Compound; Symmetry; System; Theory; Remark; Result
InGaZnO4; P2/m; Mn on Ga's site, with its cations ordered, in its lowest form at each charge; HSE06; "the supercell may bias an open shell's anisotropy; a charge isn't stable at this strain; not checked against measurements"; ε(0/-1) − E_VBM at +2% biaxial (001) strain 2.806 eV
CuAu-I ordered InGaAs2; P-4m2; Ti on Ga's site, an ordered alloy, in its lowest form at each charge; DD-r2SCAN; not checked against measurements; "(0/+1) thermodynamic transition level above the valence band edge 0.34 eV; pressure coefficient of the (+1/0) transition level relative to the valence band maximum 2 meV/GPa; pressure coefficient of E_C − ε(+1/0) 98 meV/GPa"
decomposition step of surface-bound cyclic C(CH2CH2)CHCHCHCH to cyclic C(CHCH2)CHCHCHCH plus adsorbed H on Ru(10-11); -; -; RPBE//rev-vdW-DF2; not checked against measurements; reaction energy at infinite separation of the adsorbed species -0.65 eV
AlMe3 adsorbed on β-Si3N4(0001) with 6.0 F and 6.0 NH per nm²; -; coverage 0.67 per nm², reacted: split into AlC2H6F (with F from the surface, unbound) and CH3 (on Si), 1 Al-C bond opened; HSE06-D3//r2SCAN+rVV10; "not checked against measurements; counts from the monomer, though the vapour can be largely dimers; other products may be lower"; reactive adsorption energy relative to the gas-phase molecule (negative = exothermic) -1.02 eV
product complex for the gas-phase ligand-exchange reaction NbI5 + AlH3 → NbHI4 + AlH2I; -; spin singlet; r2SCAN-D4//ωB97X-D3(BJ); not checked against measurements; ΔH_298 with respect to the isolated reactants -173.9 kJ mol⁻¹
amorphous In-Ga-Zn oxide (In:Ga:Zn = 2:2:1); -; Ga atom (bonded to 4 O at 1.84 to 1.87 Å), defect-free, quenched sample 4; LAK on r2SCAN geometries; "such values missed their lab check; a learned potential made the glass"; gallium-71 quadrupolar coupling C_Q -9.7 MHz
gas-phase dissociative ionization e⁻ + Zr(NMe2)(OH)3 → Zr(OH)3 + NMe2⁺ + 2 e⁻; -; -; PBE0-D3(BJ)//ωB97X-D3(BJ); "not checked against measurements; a ground state's spin is unsure; the ion is taken intact, though it has a lower isomer"; thermochemical threshold at 0 K 12.23 eV
non-crystalline SiO2 with 4.1 surface OH per nm²; -; "reaction O-H* + (O)2Hf(C5H5)(NMe2)* → (O)3Hf(C5H5)* + HNMe2 (later ligand exchange; following O-H* + HfCp(NMe2)3 → O-Hf(C5H5)(NMe2)2* + HNMe2 and then O-H* + O-Hf(C5H5)(NMe2)2* → (O)2Hf(C5H5)(NMe2)* + HNMe2; the grafted Hf is bonded to two O of the surface), 1.45 nm² surface cell"; transition-state theory on rev-vdW-DF2//r2SCAN+rVV10; "r2SCAN+rVV10 missed its lab check on barriers; a lower path may exist; may be largely strain; one patch of a glass that a learned potential made"; "log10 of the rate coefficient for crossing the barrier, in s⁻¹, at 100 °C -20.7; log10 of the rate coefficient for crossing the barrier, in s⁻¹, at 200 °C -13.9; log10 of the rate coefficient for crossing the barrier, in s⁻¹, at 300 °C -9.5; log10 of the rate coefficient for crossing the barrier, in s⁻¹, at 400 °C -6.4"
surface reaction Al(CH3)2Cl* + TiF4* ⟶ Al(CH3)2ClF* + TiF3* on the Al-terminated Al3Ti(110) slab; -; -; harmonic transition-state theory on optB88-vdW//rev-vdW-DF2; "the same calculation in rev-vdW-DF2 missed its lab check on barriers; an adsorbate has partly split; only an estimate, as no saddle converged"; "log10 of the forward rate constant in s⁻¹ at 200 °C, per site at unit coverages 1.0; log10 of the forward rate constant in s⁻¹ at 300 °C, per site at unit coverages 2.9; log10 of the forward rate constant in s⁻¹ at 400 °C, per site at unit coverages 4.2"
Zn(iPr)2 adsorbed on hydroxylated α-Al2O3(0001), with 15.3 bridging OH per nm²; -; adsorbed as the whole molecule, 0.73 per square nanometre; r2SCAN+rVV10; -; "surface deformation energy 0.11 eV; adsorbate distortion energy 0.49 eV; interaction energy between the distorted adsorbate and distorted surface -1.53 eV; nonlocal vdW term of the adsorption energy -0.48 eV"
LaF3 surface with (0001) orientation; -; ligand transfer F* + Al(CH3)3 → CH3* + AlF(CH3)2, which hands CH3 to a top La atom (originally bonded to 9 F), 1.33 nm² surface cell; transition-state theory on r2SCAN+rVV10; "this method missed its lab check on barriers; a higher saddle may lie on the way; a lower path may exist; the products lie above the transition state"; "log10 of the gas-surface reaction rate per open site in s⁻¹ at 1 Torr and 350 °C, gas phase as the initial state -2.1; log10 of the kinetic constant in s⁻¹ for the adsorbed molecule passing over the barrier at 150 °C -7.2; log10 of the kinetic constant in s⁻¹ for the adsorbed molecule passing over the barrier at 250 °C -3.5; log10 of the kinetic constant in s⁻¹ for the adsorbed molecule passing over the barrier at 350 °C -1.0"
Mo(110) with an adatom; -; reaction Mo(HCOO)2* + HCOOH(g) → Mo(HCOO)3* + 0.5 H2(g) at the added Mo atom (originally bonded to 4 Mo), 1.75 nm² cell; RPBE//r2SCAN+rVV10; "not checked against measurements; a state may be metastable"; reaction energy of ligand uptake -0.74 eV
one lead atom on free-standing monolayer 1H-MoS2 with one molybdenum vacancy; -; -; RPBE on r2SCAN+rVV10 geometries; "not checked against measurements; assumes that the spin changes freely; leaving the opening costs more"; permeation barrier across the sheet, referenced to the landing site 1.43 eV
the gas-phase reaction SiHBr3 → SiBr2 + HBr; -; -; PBE0-D3(BJ); not checked against measurements; "ΔH_r(T = 298 K) 221.9 kJ mol⁻¹; entropy of reaction at 298 K and 1 bar 155 J/(mol K)"
Ni5 cluster adsorbed on the clean (-111) surface of monoclinic HfO2; -; most stable structure located, not reacted with the substrate; r2SCAN+rVV10; "this method missed its lab check; the program warned about an electronic state"; "formation energy per atom relative to the bulk metal 1.53 eV; per-atom atomization energy of the supported cluster, to free atoms and the bare surface 3.32 eV; E_frag (3 + 2 atoms, fragments adsorbed) 1.57 eV"
lithium metatantalate; R3c, no. 161; LiNbO3-type, equibiaxial tensile strain in the (10-10) plane, relaxed along the plane normal; r2SCAN; past the first instability in r2SCAN; "lowest Christoffel eigenvalue ρv² over all propagation directions (6% biaxial strain) -3.6 GPa; lowest Christoffel eigenvalue ρv² over all propagation directions (8% biaxial strain) -29.5 GPa"